With r2SCAN+rVV10, we obtain for CdInGaTe4 (I-4) (remark: doubtful: it includes the strain energy of another functional's geometry) an energy of mixing from CdIn2Te4 and CdGa2Te4 in the I-4 structure of -2.570 meV/atom.